r²SCAN with HSE06 band edges run on YCuSe2 [C2/m], Zr replacing Y, in the growth environment that most promotes this defect finished: formation energy with Fermi level in mid gap = 0.91 eV
r²SCAN with HSE06 band edges run on ullmannite-type IrSbSe [P213], Br replacing Se, in the growth environment that most promotes this defect (remark: further charges may be stable) finished: formation energy with Fermi level in mid gap = 1.33 eV